DFT results

HSE06 predicts that Zn on Mo's site in 2H-MoTe2 (P63/mmc) (remark: this charge state isn't settled) has a dNN(Zn–Te) at q = +1 of 2.68 Å, a zinc displacement from the lattice site in the +1 charge state of 1.01 Å, a dNN(Zn–Te) at q = 0 of 2.66 Å, a zinc displacement from the lattice site in the 0 charge state of 1.03 Å, a dNN(Zn–Te) at q = -1 of 2.66 Å and a zinc displacement from the lattice site in the -1 charge state of 1.14 Å.